First-principles data

* Zn on Hf's site near the interface of amorphous HfO2 on amorphous In3GaZn2O8, 2.0 Å into the amorphous HfO2 from interface 1, at a site bonded to 8 O: TASK (remark: one site in one model; a metastable level in HSE06; includes a wider rearrangement of the stack; involves a charge at which the stack's own anions bond to each other; not converged with the cell's size; the same calculation in HSE06 missed its lab check) thermodynamic transition level ε(0/-1) relative to the valence band maximum of amorphous In3GaZn2O8 0.45 eV
* an O vacancy near the interface of amorphous Al2O3 on amorphous In3GaZn2O8, 5.2 Å into the amorphous Al2O3 from interface 1: r²SCAN (remark: one site in one model; one charge is only metastable; the defect moves or rebonds away from this site; a lower state of another sort isn't counted; a lower structure may be missing; the same calculation in HSE06 missed its lab check) thermodynamic transition level ε(+2/+1) relative to the valence band maximum of amorphous In3GaZn2O8 3.36 eV, thermodynamic transition level ε(+2/0) relative to the valence band maximum of amorphous In3GaZn2O8 2.85 eV